Computed values

MoPt2-type Pt2W was studied in rev-vdW-DF2 (remark: doubtful: it includes the strain energy of another functional's geometry), where its E_f equals -0.34 eV atom⁻¹.
PbTa2O6 (C2/m) was studied in r2SCAN+rVV10, where its calculated band gap equals 3.33 eV.
Within r2SCAN meta-GGA, IrGe2 (Pnnm) is found to have an electronic DOS in a window of about ±0.4 eV centered on the Fermi energy of 0.387 states/eV per atom.
Within DFT (PBEsol), CdS3Zn2 (Cc, No. 9) (2 GPa) (remark: without LO-TO splitting) is found to have a top zone-centre optical mode of 343 cm-1.